Computed values

zirconium(IV) chloride (ZrCl4) (space group P2/c, No. 13), (010) biaxial strain, ε = +2.4% / HSE06@PBE / calculated band-gap energy: 5.2 eV
Ga2InP3 (space group I-4m2, No. 119) / RPBE / calculated band-gap energy: 1.4 eV